Computed values

1. ZnTiN2 (I-42d, tetragonal), shear strain of +3.38% between the [001] and [100] directions: HSE06 computed bandgap energy 2.7 eV